Li2MgIr (space group P-43m) by r2SCAN meta-GGA -> incompressibility 66 GPa
TiWNi₆ (space group P4/mmm) by r2SCAN meta-GGA -> incompressibility 238 GPa
Zr₄GaP (space group P4/mcc) by r2SCAN+rVV10 -> incompressibility 129 GPa
RbNa₃Hg (space group P2₁/m) by r2SCAN+rVV10 -> incompressibility 8 GPa
Ba₂Rh₂Pb (space group Immm) by r2SCAN meta-GGA -> incompressibility 52 GPa
SnTaS₂ (space group P6₃/mmc) by r2SCAN meta-GGA -> incompressibility 80 GPa
MnPt₆Sb (space group Fm3̄m) by r2SCAN meta-GGA -> incompressibility 219 GPa
monoclinic Nb₆C₅ by r2SCAN+rVV10 -> incompressibility 254 GPa
Ir₃Ge₇ (space group Im3̄m) by r2SCAN meta-GGA -> incompressibility 163 GPa
Li₂₄RuNb₇O₃₂ (space group R3m) by r2SCAN meta-GGA -> incompressibility 104 GPa
ScTi₂Ir₂ (space group I4/mmm) by r2SCAN meta-GGA -> incompressibility 161 GPa
Ti₄Mo₂Si₅ (space group Ibam) by r2SCAN meta-GGA -> incompressibility 183 GPa
Ag₃VS₄ (space group P4̄3m) by r2SCAN+rVV10 -> incompressibility 27 GPa
Y₃Rh₅Ga₂ (space group R3̄m) by r2SCAN meta-GGA -> incompressibility 147 GPa
PdV2O6 (space group P42/mnm) by r2SCAN+U+rVV10 -> incompressibility 255 GPa
Sc4CSb2 (space group I4/mmm) by r2SCAN+rVV10 -> incompressibility 87 GPa